Computed values

Crystal  Symmetry  System  Functional  Remark  Result
HfZr2SnS8  Cm, #8  -  DFT-LDA  -  computed band gap 0.48 eV
La2O2Se  P-3m1  Hf substituting for La, 1 in 12  r2SCAN meta-GGA  doubtful  total spin moment per cell 0.001 Bohr magnetons; maximum spin magnetic moment on a single atom 0.000 Bohr magnetons